formula; space group; case; functional; remark; result
dissociation of gas-phase SFCl⁺ into SF⁺ and Cl; -; -; ωB97M-V//ωB97X-D3(BJ); not checked against measurements; E_diss at 0 K 3.35 eV
zincblende gallium(III) arsenide; F4̄3m; vacancy–hydrogen defect pair (V_Ga–Hᵢ), charge -1, spin 1/2, about Cs symmetry, nucleus: As with 3 Ga at 2.43 to 2.46 Å, with the most spin, mean of 2 alike; DD-PBE0 on HSE06 geometries; probably depends on the cell's size; "quadrupole coupling constant e²qQ/h of ⁷⁵As 35.0 MHz; Voronoi atomic spin population ρ 0.206 electrons"
β-Si3N4; P63/m; C on N's site next to C on Si's site, charge 0, spin 1/2, on the N site with 3 Si at a mean 1.73 Å, about Cs symmetry, nucleus: N with 3 Si at 1.73 to 1.74 Å, 2.85 Å from the atom with the most spin, mean of 2 alike; PBEsol on HSE06 geometries; -; "a_iso(¹⁴N) 4.83 MHz; dipolar hyperfine coupling T of ¹⁴N (A∥ = A_iso + 2T) 3.45 MHz; ¹⁴N nuclear quadrupole coupling constant -1.74 MHz; Voronoi atomic spin population ρ 0.065 electrons"
the gas-phase dissociative ionization e⁻ + Nb(NtBu)F → Nb(NtBu) + F⁺ + 2 e⁻; -; -; ωB97M-V//ωB97X-D3(BJ); not checked against measurements; thermochemical threshold at 0 K 23.48 eV
wurtzite CoO(0001) with 5.7 bridging OH per nm² (a model of cobalt's native oxide) versus amorphous SiO2 with 4.1 OH per nm²; -; "initial uptake of tricarbonyl(trimethylenemethane)ruthenium after the inhibitor acetylacetone (enol) (100 Pa; a layer with a one-molecule gap in each cell wherever it stays), precursor pressure at the surface 10 Pa"; transition-state theory on rev-vdW-DF2//r2SCAN+rVV10 (no better than guessing on published processes); "this method missed its lab check on sticking probabilities; first steps on ideal surfaces, not a film's selectivity; one patch of a glass that a learned potential made; the reference surface relaxed to a lower form; the slab has a lower form; this approach missed its lab check on selectivity; this method nearly closes the oxide's gap; uptake on oxidised Co may be too high"; log₁₀ of the uptake-rate ratio of oxidized Co to SiO₂ at 150 °C -1.0
amorphous oxide of In and Ga in the atomic ratio 2:1; -; "Ga atom (bonded to 6 O; 3.63 Å from the defect) at an O vacancy holding one H (charge +1; as H on metal; the missing O was bonded to 2 In and 1 Ga; nearest metals In at 2.0 Å, In at 2.1 Å, Ga at 2.8 Å, In at 3.1 Å and Ga at 3.2 Å)"; DFT-r2SCAN; "such values missed their lab check; a learned potential made the glass; includes a lasting rearrangement of the glass"; "⁷¹Ga quadrupole coupling C_Q (eQV_zz/h) 24.0 MHz; quadrupolar asymmetry parameter ηQ 0.64"
trititanium aluminide (Ti₃Al); P6₃/mmc; titanium atoms randomly occupying aluminum lattice sites, concentration 25% on the aluminum sublattice, 6.2 per 100 sites overall, frozen ions, orientationally averaged; PBEsol + Kubo-Greenwood; "not checked against measurements; unreliable and perhaps mostly an artifact, as the method gives even the perfect crystal a sizable resistivity; the host has few or slow carriers, so it may be off severalfold"; "electrical resistivity in the T → 0 limit 151 μΩ-cm; specific residual resistivity of the defects ρ0/c 24 μΩ cm per % of sites"
HfO₂ (polar orthorhombic Pca2₁) doped with Sr on 3.12% of the cation sublattice and charge-balanced by vacancies on 1.56% of O sites; -; epitaxial constraint: polar phase (111), biaxial strain +2%, orientation of lowest energy for this phase, 1 SQS, Hf₃₁SrO₆₃; HSE06 on r2SCAN+rVV10 geometries; not checked against measurements; calculated VBM–CBM gap (counting any defect levels) 5.30 eV
amorphous Al2O3 with 7.2 OH per nm²; -; "Mo(CO)6 adsorbed on a full inhibitor layer of butylphosphonic acid (bound by BuPO3H2 + OH* → PC4H10O3* + H2O; 5.4 per nm²), less one molecule per cell,, 1.11 nm² cell, gas at 10 Pa"; transition-state theory on rev-vdW-DF2//r2SCAN+rVV10; "not checked against measurements; one patch of a glass that a learned potential made; the reference layer relaxed to a lower form; the slab has a lower form; with estimated vibrations"; log₁₀ of the equilibrium fractional surface coverage of the undissociated molecule at 250 °C, reactions excluded -8.7
reaction [Fe(H₂O)₆]³⁺ + C₇H₃NO₄²⁻ ⇌ [Fe(C₇H₃NO₄)(H₂O)₃]⁺ + 3 H₂O in aqueous solution; -; ligand, in any protonation state: dipicolinate; LC-ωPBE-D3(BJ)/SMD//B3LYP-D4 with no outer waters; "the same calculation in ωB97M-V/SMD missed its lab check; the method's mean absolute error on like measurements is 8.8 log units"; base-10 logarithm of the binding constant K at 25 °C 35.2
a-InGaZnO₄ (low density, 5.53 g/cc); -; "O atom (bonded to 1 Ga and 3 Zn; 2.89 Å from the defect) at an O vacancy holding two H (charge +2; as one H on metal and a hydroxyl; the missing O was bonded to 1 Ga and 2 Zn; nearest metals Ga at 2.1 Å, Zn at 2.2 Å, Zn at 2.5 Å, Zn at 3.3 Å and Ga at 3.9 Å)"; DFT-r2SCAN; "such values missed their lab check; a learned potential made the glass"; "¹⁷O quadrupolar coupling constant C_Q -1.22 MHz; quadrupolar asymmetry parameter ηQ 0.57"
H interstitial in amorphous Ga-Zn-O (Ga:Zn = 1:2); -; S5 (156-atom structural model); HISS + transition-state theory with r2SCAN prefactors; "a learned potential made the glass; the activation energy is too high, to judge by measurements"; "common logarithm of the defect's diffusion coefficient in cm² s⁻¹, charge state +1, 100 °C -21.2; common logarithm of the defect's diffusion coefficient in cm² s⁻¹, charge state +1, 200 °C -17.1; common logarithm of the defect's diffusion coefficient in cm² s⁻¹, charge state +1, 300 °C -14.4; common logarithm of the defect's diffusion coefficient in cm² s⁻¹, charge state +1, 400 °C -12.5"
SiMe3(OH) adsorbed on bare RuAl(110); -; coverage 1.00 per nm², intact; rev-vdW-DF2; the same calculation in r2SCAN+rVV10 missed its lab check; adsorbate binding energy Eb (more negative = stronger binding) -0.89 eV
baddeleyite (zirconium dioxide); -; copper incorporated on the zirconium sublattice (Cu_Zr), charge +1, spin 1, about C1 symmetry, nucleus: Zr with 7 O at 2.04 to 2.36 Å, 2.36 Å from the atom with the most spin; DFT-HSE06; a lower, rearranged state exists; "Voronoi atomic spin population ρ -0.017 electrons; net s-electron spin within the atom's projector augmented-wave sphere -0.003 electrons; p-projected spin magnetization within the atom's PAW sphere -0.001 electrons; d-projected spin magnetization within the atom's PAW sphere -0.014 electrons"
first transition state in the aqueous cleavage of the Si-O bond of Si(OSiH3)2(CH3)-OSiH3 (a cluster model of a low-k organosilicate) by water (helped by NH4⁺); -; "3 further explicit waters, etchant at 1 mol/L, associative path; at this point: Si-O forms and 2 H transfers"; B3LYP-D4/C-PCM; -; "Si–O distance to the leaving group 1.827 Å; magnitude of the imaginary vibrational frequency 649 cm⁻¹; d(Si–O) of the forming bond 1.819 Å; attack angle relative to the bond to the leaving group 176 degrees"
the reaction MoO(NH3)Cl3* → MoO(HCl)(NH2)Cl2* on Mo/N-terminated β-Mo2N(001); -; -; r2SCAN+rVV10//rev-vdW-DF2; the same calculation in rev-vdW-DF2 missed its lab check; activation barrier relative to the adsorbed reactant 1.44 eV
the reaction Al(N(CH3)2)2* + RhCl(PF3)2* → Al(N(CH3)2)2Cl* + Rh(PF3)2* on Al/Rh-terminated RhAl(110); -; -; rev-vdW-DF2; "this method missed its lab check; only an estimate, as no saddle converged; further bonds break past the saddle"; energy barrier measured from the isolated adsorbed reactants 1.21 eV
methylated amorphous SiO2 (a model of SiOCH), with 2.8 Si-CH3 and 1.4 OH per nm²; -; "reaction O-H* + Ru(dmpd)2 → O-Ru(dmpd)* + Hdmpd (Ru(dmpd)2 = bis(2,4-dimethylpentadienyl)ruthenium) at a full inhibitor layer of (dimethylamino)trimethylsilane (bound by SiMe3(NMe2) + H* → SiC3H9* + C2H7N; 0.7 per nm²), 1.45 nm² cell, gas at 10 Pa"; transition-state theory on r2SCAN+rVV10; "not checked against measurements; one patch of a glass that a learned potential made; the slab may have a lower form; with estimated vibrations"; "log10 of the net rate per site in s⁻¹ at 150 °C, ignoring competing reactions -12.5; log10 of the net rate per site in s⁻¹ at 250 °C, ignoring competing reactions -10.4; log10 of the net rate per site in s⁻¹ at 350 °C, ignoring competing reactions -8.9"
amorphous oxide of In and Zn in the atomic ratio 2:1; -; "In atom (neighbours O at 2.06, 2.11, 2.12, 2.15 and 2.20 Å; nearest metal In at 3.13 Å; 2.78 Å from the defect) at interstitial H (charge 0; as H on metal; nearest metals Zn at 1.7 Å, Zn at 2.4 Å, In at 2.8 Å, In at 3.1 Å and Zn at 3.2 Å)"; DFT-r2SCAN; "a learned potential made the glass; the structure isn't a minimum in HSE06; this method's Ga and In couplings were 30 to 70% too small in two measured radicals; the isotropic part lacks core polarization; this form is never the stable one in HSE06"; "A_iso(¹¹⁵In) -41.4 MHz; ¹¹⁵In HFCC (smallest-magnitude principal component) -40.5 MHz; principal ¹¹⁵In hyperfine coupling constant of intermediate magnitude -41.5 MHz; strongest principal hyperfine coupling to the indium-115 nucleus -42.1 MHz"
breakdown of SiFCH₃ already adsorbed on Ni/Si-terminated NiSi(111) into CH₃* and SiF*; -; -; harmonic transition-state theory on RPBE//rev-vdW-DF2; -; "decadic logarithm of the forward rate coefficient in s⁻¹ at 200 °C 0.0; decadic logarithm of the forward rate coefficient in s⁻¹ at 300 °C 2.1; decadic logarithm of the forward rate coefficient in s⁻¹ at 400 °C 3.6; log10 kb (s⁻¹ per site, unit coverages) at 300 °C -3.2"
gas-phase dissociative electron attachment e⁻ + TiCpBr2 → TiCpBr⁻ + Br; -; -; B2GP-PLYP-D3(BJ)//ωB97X-D3(BJ); "not checked against measurements; a ground state's spin is unsure"; thermochemical threshold at 0 K 3.27 eV
H/Si(110) surface, H-covered everywhere but the reaction site; -; "reaction GeH3* + H* → GeH2* + H2(g) (elimination from an adsorbed fragment; the group's H leaves with the other site's H) at two bonded surface atoms (Ge-GeH3 and Ge-H), 1.25 nm² surface cell"; r2SCAN+rVV10; "not checked against measurements; may be too high, as the path was followed without spin; the path's product lies well above the lowest"; reverse barrier from the adsorbed products 0.23 eV
monoclinic gallium(III) oxide; -; nitrogen incorporated on the oxygen sublattice (N_O), O site with 3 Ga ligands, mean bond length 1.91 Å, net spin moment 1 μB when the charge is +2 and 0 μB when it is +1, metastable geometry at charge +1; DFT-HSE06; such barriers missed their lab check, and real ones can be far lower; "classical barrier to electron trapping by the defect in charge state +2, from configuration-coordinate curves 0.05 eV; Marcus activation energy for electron capture by the defect in charge state +2 0.02 eV"
Rh; Fm-3m; Pb on Rh's site at the top of the slip by 1/6[11-2] on (111); DFT-r2SCAN; -; "Q_Bader(Pb), site nearest the fault plane 0.58 e; nearest-neighbour distance of Pb at the site closest to the fault plane 2.708 Å; QTAIM charge of Pb at a site remote from the fault 0.60 e; shortest interatomic distance to Pb at a site far from the fault 2.748 Å; relaxation volume Ω_rel in the bulk-like region distant from the fault 8.1 Å³"